formula & system & theory & remark & ground-state Bader charge of O [e] & net Bader charge of the core-ionized oxygen atom, core-hole charge included [e] & core-hole-induced increase in the adsorbate's Bader electron count (overestimates CT) \\
\hline
hydroxylated α-cristobalite SiO2(101) (single silanols, 4.9 OH/nm²) & O atom (in C2H6GaO3; bonded to O and Ga; accepting an H bond from O) of the adsorbed product of the step O-GaMe2* + O3 → O-GaMe(OOOMe)* (earlier: GaMe3 binds at O-H and loses Me as CH4), θ = 0.61 nm⁻² & r²SCAN on r²SCAN+rVV10 geometries & the product may have lower forms & -0.66 & -0.37 & 0.15 \\